| crystal | symmetry | case | method | remark | result | observed |
|---|---|---|---|---|---|---|
| Sc₂PdRh | P4/mmm | - | PBEsol | - | density of electronic states g(E) within roughly 0.2 eV on either side of the Fermi level 0.558 states/eV per atom; average electron speed at the Fermi level 5.283 10⁵ m/s; isotropic shear modulus μ (Hill approximation) 44.88 GPa; VRH Young's modulus 121.3 GPa; elastic stiffness constant C11 187.9 GPa; elastic stiffness constant C12 104.3 GPa | - |
| SbRuO₃ | R3c | - | HISS | doubtful: it relaxed to a cell whose proportions differ from the given one's by over 8% | density of electronic states g(E) within roughly 0.4 eV on either side of the Fermi level 0.272 states/eV per atom; ω_max(Γ) of the simulation cell 575.4 cm^-1 | - |
| C | R-3m | +3.6% uniaxial strain along [0001], other dimensions held | GFN1-xTB (tight binding) | - | calculated energy gap 0.00 eV | unstrained C (diamond, Fd-3m): band gap 5.5 eV (300 K) |
| Cd₂PtAg | P4/mmm | - | r2SCAN | - | mean atomic volume 17.8 Å3/atom | - |
| ordered Cd₀.₂Zn₀.₈S₀.₄Te₀.₆ | Cm | - | r2SCAN | doubtful | directionally averaged hole effective mass (harmonic mean) 0.267 m0 | - |
| Pd₄Al₃ | Immm | - | PBEsol | without LO-TO splitting | top zone-centre optical mode 344 cm^-1 | - |
| RbHgAuS2 | Cmme | - | RS-DDH | - | calculated energy gap 2.64 eV | - |
| CsNaPtH₂ | R3m | - | SevenNet-l3i5 (machine-learned potential) | doubtful: it relaxed to a cell whose proportions differ from the given one's by over 8% | frequency of the lowest Γ-point optical mode (negative values denote imaginary frequencies) -38.94 cm^-1 | - |
| Ag₂SiSe₃ | P2₁/c | - | LDA | - | calculated energy gap 0.53 eV | - |
| VCoSi | F-43m | - | PET-OMat-S (machine-learned potential) | - | K0 190 GPa | - |
| Ge₅C₃ | Cm | (001) plane strained biaxially by +1% | LDA | - | mean atomic volume 14.0 Å3/atom | - |
| Ta₂CTe₂ | R3̄m | - | r²SCAN+D3(BJ) | without LO-TO splitting | top zone-centre optical mode 550 cm^-1 | - |